{"formula": "As3 Ga1 In3 P1", "sg": "P3m1, trigonal", "case": "biaxially strained by -0.75% in the (0001) plane", "xc": "DFT-PBEsol", "energy relative to the unstrained cell [meV/atom]": 1.250, "mean in-plane stress, positive in tension [GPa]": -0.990}
{"formula": "Ca4 Se3", "sg": "R-3m, rhombohedral", "case": "+1.5% (11-20) biaxial strain, out-of-plane dimension fixed", "xc": "PET-OMAD-S (machine-learned potential)", "energy relative to the unstrained cell [meV/atom]": 3.276, "mean in-plane stress, positive in tension [GPa]": 1.272}
{"formula": "double perovskite Ca3WO6", "case": "biaxially strained by +1.5% in the (100) plane", "xc": "DFT-PBEsol", "energy relative to the unstrained cell [meV/atom]": 3.903, "mean in-plane stress, positive in tension [GPa]": 3.486}
{"formula": "ordered Cd0.5Zn0.5O", "sg": "P3m1, trigonal", "case": "ε_[1-100] = -0.5%, uniaxial", "xc": "PBEsol+D3", "energy relative to the unstrained cell [meV/atom]": 0.090, "uniaxial stress, positive in tension [GPa]": -0.401}
{"formula": "Au1 Bi1 In2 Sn1", "sg": "P3m1, trigonal", "case": "biaxially strained by +3% in the (0001) plane", "xc": "PET-OMat-S (machine-learned potential)", "energy relative to the unstrained cell [meV/atom]": 5.322, "mean in-plane stress, positive in tension [GPa]": 0.868}
{"formula": "K1 O3 Ru1", "sg": "R-3, rhombohedral", "case": "+4.5% (0001) biaxial strain, out-of-plane dimension fixed", "xc": "DFT-PBEsol", "energy relative to the unstrained cell [meV/atom]": 51.43, "mean in-plane stress, positive in tension [GPa]": 12.36}
{"formula": "orthorhombic SiSe2", "sg": "Ibam, orthorhombic", "case": "biaxially strained by -1.5% in the (001) plane", "xc": "MACE-MPA-0+D3(BJ) (machine-learned potential)", "energy relative to the unstrained cell [meV/atom]": 1.391, "mean in-plane stress, positive in tension [GPa]": -0.526}
{"formula": "Cr3B4", "sg": "Immm", "case": "-2.4% uniaxial strain along [001]", "xc": "PET-MAD-S 1.6 (machine-learned potential)", "energy relative to the unstrained cell [meV/atom]": 7.839, "uniaxial stress, positive in tension [GPa]": -13.61}
{"formula": "KAuCdS2", "sg": "P2/c", "case": "+1% uniaxial strain along [100]", "xc": "PET-OMat-S+D3(BJ) (machine-learned potential)", "energy relative to the unstrained cell [meV/atom]": 0.184, "uniaxial stress, positive in tension [GPa]": 0.235}
{"formula": "Ba1 H5 Rh1 Sr1", "sg": "Imm2, orthorhombic", "case": "ε_[100] = -2.4%, uniaxial", "xc": "DFT-PBEsol", "energy relative to the unstrained cell [meV/atom]": 1.572, "uniaxial stress, positive in tension [GPa]": -1.222}
{"formula": "Ba1 Bi2 Zn2", "sg": "I4/mmm, tetragonal", "case": "ε_[110] = +1%, uniaxial", "xc": "DFT-PBEsol", "remark": "doubtful: the k-mesh, or the interpolation on it, may be too coarse", "energy relative to the unstrained cell [meV/atom]": 0.041, "uniaxial stress, positive in tension [GPa]": 0.105}
{"formula": "stannite Ag2ZnSiSe4", "case": "-1.5% (001) biaxial strain, out-of-plane dimension fixed", "xc": "SevenNet-l3i5 (machine-learned potential)", "energy relative to the unstrained cell [meV/atom]": 3.832, "mean in-plane stress, positive in tension [GPa]": -1.690}
{"formula": "B1 In1 P1 Sb1", "sg": "P3m1, trigonal", "case": "ε_[1-100] = -1.2%, uniaxial", "xc": "MACE-MPA-0 (machine-learned potential)", "energy relative to the unstrained cell [meV/atom]": 0.789, "uniaxial stress, positive in tension [GPa]": -0.950}
{"formula": "Fe4 Mn1 V5", "sg": "P4/mmm, tetragonal", "case": "biaxially strained by -1.5% in the (001) plane", "xc": "CHGNet 0.3.0 (machine-learned potential)", "energy relative to the unstrained cell [meV/atom]": 3.204, "mean in-plane stress, positive in tension [GPa]": -3.010}
{"formula": "Ga1 In1 S1 Se1", "sg": "R3m, rhombohedral", "case": "biaxially strained by -0.8% in the (0001) plane", "xc": "DFT (LDA)", "energy relative to the unstrained cell [meV/atom]": 1.068, "mean in-plane stress, positive in tension [GPa]": -0.902}
{"formula": "rutile VO2", "case": "+1.5% axial strain along [110] at fixed cross-section", "xc": "MACE-MPA-0 (machine-learned potential)", "energy relative to the unstrained cell [meV/atom]": 2.556, "uniaxial stress, positive in tension [GPa]": 5.194}
{"formula": "Sb2 Te3", "sg": "P-3m1, trigonal", "case": "ε_[1-100] = +3%, uniaxial", "xc": "r2SCAN+D3(BJ)", "energy relative to the unstrained cell [meV/atom]": 5.155, "uniaxial stress, positive in tension [GPa]": 1.673}
{"formula": "O2 Si1", "sg": "P1, triclinic", "case": "+2% axial strain along [100] at fixed cross-section", "xc": "PET-OMat-S+D3(BJ) (machine-learned potential)", "energy relative to the unstrained cell [meV/atom]": 2.619, "uniaxial stress, positive in tension [GPa]": 2.465}
{"formula": "delafossite ScCuO2", "sg": "R-3m, rhombohedral", "case": "biaxially strained by +3% in the (11-20) plane", "xc": "PET-MAD-S 1.6 (machine-learned potential)", "energy relative to the unstrained cell [meV/atom]": 23.32, "mean in-plane stress, positive in tension [GPa]": 9.190}
{"formula": "Te", "sg": "P3121", "case": "-1.2% uniaxial strain along [0001]", "xc": "PBEsol+D3", "remark": "doubtful: it relaxed to a cell whose proportions differ from the given one's by over 8%", "energy relative to the unstrained cell [meV/atom]": 0.821, "uniaxial stress, positive in tension [GPa]": -0.723}
{"formula": "F6 Ga1 H6 In1 N2", "sg": "Cm, monoclinic", "case": "biaxially strained by +1% in the (001) plane", "xc": "PET-OMat-S+D3(BJ) (machine-learned potential)", "energy relative to the unstrained cell [meV/atom]": 0.360, "mean in-plane stress, positive in tension [GPa]": 0.568}
{"formula": "antiperovskite Ti3AlN", "case": "ε_[001] = +1.2%, uniaxial", "xc": "MACE-MPA-0 (machine-learned potential)", "energy relative to the unstrained cell [meV/atom]": 1.205, "uniaxial stress, positive in tension [GPa]": 2.276}
{"formula": "wurtzite InAs", "sg": "P63mc", "case": "+0.8% biaxial strain in the (10-10) plane", "xc": "GFN1-xTB (tight binding)", "energy relative to the unstrained cell [meV/atom]": 0.810, "mean in-plane stress, positive in tension [GPa]": 0.594}
{"formula": "Se3 Ta2", "sg": "P2_1/m, monoclinic", "case": "biaxially strained by -1.5% in the (100) plane", "xc": "PET-OMAD-S (machine-learned potential)", "energy relative to the unstrained cell [meV/atom]": 4.505, "mean in-plane stress, positive in tension [GPa]": -2.580}
{"formula": "N-Nb2O5", "sg": "C2/m, monoclinic", "case": "biaxially strained by -3.6% in the (001) plane", "xc": "optB88-vdW", "energy relative to the unstrained cell [meV/atom]": 39.51, "mean in-plane stress, positive in tension [GPa]": -12.19}
{"formula": "D024 TiPt3", "sg": "P63/mmc", "case": "+1.5% biaxial strain in the (10-10) plane", "xc": "PET-OMAD-S (machine-learned potential)", "energy relative to the unstrained cell [meV/atom]": 8.796, "mean in-plane stress, positive in tension [GPa]": 6.170}
{"formula": "Hg3Mg5S7Se", "sg": "P3m1", "case": "-1% biaxial strain in the (0001) plane", "xc": "SevenNet-l3i5 (machine-learned potential)", "energy relative to the unstrained cell [meV/atom]": 1.391, "mean in-plane stress, positive in tension [GPa]": -0.896}
{"formula": "ordered GaP0.6As0.4", "sg": "C2, monoclinic", "case": "under +3.38% shear between [010] and [001]", "xc": "GFN1-xTB (tight binding)", "energy relative to the unstrained cell [meV/atom]": 3.608, "shear stress [GPa]": 1.508}
{"formula": "ZrMnIr", "sg": "Imma", "case": "+1.5% biaxial strain in the (001) plane, other dimensions held", "xc": "MACE-MPA-0 (machine-learned potential)", "energy relative to the unstrained cell [meV/atom]": 8.211, "mean in-plane stress, positive in tension [GPa]": 5.279}
{"formula": "WC", "sg": "P4/nmm", "case": "+0.75% biaxial strain in the (100) plane", "xc": "PET-OMAD-S (machine-learned potential)", "energy relative to the unstrained cell [meV/atom]": 2.099, "mean in-plane stress, positive in tension [GPa]": 4.398}
{"formula": "Pb5SO8", "sg": "P21/c", "case": "-1% biaxial strain in the (001) plane", "xc": "DFT-r2SCAN", "energy relative to the unstrained cell [meV/atom]": 0.649, "mean in-plane stress, positive in tension [GPa]": -0.696}
{"formula": "Au2 Ba2 Zn1", "sg": "C2/m, monoclinic", "case": "biaxially strained by -1.6% in the (001) plane", "xc": "PET-OMAD-S (machine-learned potential)", "energy relative to the unstrained cell [meV/atom]": 2.596, "mean in-plane stress, positive in tension [GPa]": -0.893}